Calculated properties

* tetragonal Cr2N2TiW [#99], point defect C_{N} (next to 1 Cr, 1 Ti and 4 W), site fraction 1/8: DFT-r2SCAN density of states within about 0.4 eV of the Fermi level 0.401 states/eV per atom
* monoclinic Au5Ga2Ge2(100) [#12], 10.7 Å thick film: DFT-PBEsol work function 4.54 eV
* 2H-YCuO2 [P63/mmc], (11-20) surface, 7.0 Å film: DFT-r2SCAN ionization potential 4.01 eV
* orthorhombic CoIr4Ru4 [#44]: PBEsol+DMFT largest lasting moment of a d shell in the paramagnet 0.297 μB, largest instantaneous moment of a d shell 1.569 μB, mass enhancement of the quasiparticles 1.204
* Al3BNP3 [Cm], (010) surface, 8.7 Å film: DFT-r2SCAN theoretical smallest direct gap 1.147 eV
* orthorhombic FeNiO4Sn [#74], point defect Cu_{Fe}, site fraction 1/4: DFT-r2SCAN (remark: doubtful: the average over energy may be far from the value at the Fermi level itself, and can even change the other way) density of states within about 0.4 eV of the Fermi level 0.307 states/eV per atom
* rhombohedral Ba2BiO6Sc [#148], point defect V_{O}⁰, 30-atom simulation cell: DFT-PBEsol mean outward shift of the defect site's first shell of neighbours -0.027 Å, largest shift of a host atom 0.460 Å
* rhombohedral Al2Cu3Ni3 [#160], point defect Al_{Cu}⁰ (next to 4 Al, 1 Cu and 3 Ni), 32-atom supercell, elemental reference states: DFT-HSE06 (remark: doubtful: it includes the strain energy of another functional's geometry) formation energy -0.43 eV